Calculated properties

DFT-PBEsol run on bare Si(001) slab with the (2×1) reconstruction, band of the Ge-Si stretch of SiH3 bonded to Ge (mixed with the motion of the slab's own bonds; one mode per cell) at the reacting site after the step SiH4(g) → SiH3* + H* (at neighbouring atoms of two dimers in one row (bare Ge and bare Ge)), 2.4 nm² cell (remark: not checked against measurements; the product may have lower forms) finished: infrared intensity (per cell, field normal to the surface) = 0.0 km/mol
rev-vdW-DF2 run on β-Si3N4(0001) with 6.0 NH2 and 6.0 NH per nm², band of the wag of NH2 bonded to two Si (one mode per cell) at the reacting site after the step N-H* + MoF6 → N-MoF5* + HF, 1.5 nm² cell (remark: not checked against measurements; the product may have lower forms) finished: infrared intensity (per cell, field normal to the surface) = 8.9 km/mol
DFT-PBEsol run on Q³ α-cristobalite SiO₂(101) surface (4.9 SiOH nm⁻²), band of the bend of OH bonded to Si (2 modes per cell) at the reacting site after the step O-H* + Si(nPr)Cl3 → O-Si(nPr)Cl2* + HCl, 1.6 nm² cell (remark: not checked against measurements; the product may have lower forms; less sure, as it couples to atoms that were held) finished: infrared intensity (per cell, field normal to the surface) = 60 km/mol
r²SCAN+rVV10 run on hydroxyl-terminated monoclinic HfO₂(1̄11) with 2.3 terminal and 2.3 bridged OH per nm², band of the Si-O stretch of O bonded to two Hf and Si (mixed with the skeletal bend at Si bonded to three C and O; one mode per cell) at the reacting site after the step O-H* + SiMe3(NMe2) → O-SiMe3* + HNMe2, 1.3 nm² cell (remark: not checked against measurements; the product may have lower forms) finished: infrared intensity (per cell, field normal to the surface) = 220 km/mol